Computed values

K2CeCrSe4 (potassium cerium chromium selenide) [P2/m] by r2SCAN+rVV10 → mean atomic volume 27.2 Å^3/atom
KRuO3 (potassium ruthenium oxide) [R-3] by r2SCAN → conduction-band effective mass 20.00 m₀
Sr2GeO4 [I4/mmm] by r2SCAN with spin–orbit coupling → valence-band spin splitting 0.00 meV, valence-band spin-splitting coefficient α 0.00 eV Å, energy separation of the spin-split conduction bands 0.00 meV, conduction-band spin-splitting constant α 0.00 eV Å
Ca2Ni3ZnP4 (calcium nickel zinc phosphide) [P-4m2] by r2SCAN → imaginary part of the interband dielectric function at 3 eV 10, imaginary part of the interband dielectric function at 5 eV 9.3
Sr-Ca-Ir compound SrCaIr4 [F-43m] by r2SCAN → NN Ir–Ir separation 2.69 angstrom, minimum calcium–iridium bond distance d_min 3.16 angstrom, minimum strontium–iridium bond distance d_min 3.16 angstrom
Mg2TaNbN4 [P2/m] by r2SCAN → magnitude of C_Q(Nb) 24.2 MHz, highest zero-field quadrupole resonance frequency of the Nb nuclei 4.03 MHz
LaPtP (lanthanum platinum phosphide) [P63/mmc] by r2SCAN → imaginary part of the interband dielectric function at 3 eV 12, imaginary part of the interband dielectric function at 5 eV 8.5
Bi2CuO3(SO4) [C2/c] by r2SCAN+U → number of 3p electrons per sulfur atom in filled states 1.2, VBM-referenced center of mass of the occupied S 3p partial DOS -6.42 eV, number of 2p electrons per oxygen atom in filled states 5.0, VBM-referenced center of mass of the occupied O 2p partial DOS -2.99 eV
Mg-Pd-Cu compound Mg2Pd4Cu3 [C2/m] by r2SCAN → bulk modulus 135 GPa
Rb6I3BrCl2 [C2/m] by r2SCAN+rVV10 → mean Bader basin volume V_Bader of Rb 29.9 Å^3, mean Bader basin volume V_Bader of I 61.9 Å^3, mean Bader basin volume V_Bader of Br 49.0 Å^3, mean Bader basin volume V_Bader of Cl 42.1 Å^3
RuIrB2 (ruthenium iridium boride) [P-6m2] by r2SCAN → N(E_F) 0.30 per eV per atom
Ca2NiCu3Sb4 [P-4m2] by r2SCAN → mean imaginary part of the interband dielectric function from 800 to 2500 nm 28
Ca2NAt [R-3m] by r2SCAN → m_h* (ab plane) 0.52 m₀, hole effective mass along [001] 1.5 m₀
Tl5I4Cl [I4] by r2SCAN+rVV10 → calculated minimum vertical band gap in the presence of SOC 2.00 eV
ZnInF5 [C2/c] by r2SCAN with spin–orbit coupling → valence-band spin splitting 0.00 meV, valence-band spin-splitting coefficient α 0.00 eV Å, energy separation of the spin-split conduction bands 0.00 meV, conduction-band spin-splitting constant α 0.00 eV Å
C6H4CuN2O10 [C2/c] by r2SCAN+rVV10 → pressure coefficient of the band gap dE_g/dP -49.5 meV/GPa, calculated volumetric deformation potential of the energy gap 1.14 eV, calculated slope of the minimum direct gap vs. ln(V/V_0) 1.02 eV, bulk modulus (K) 23.1 GPa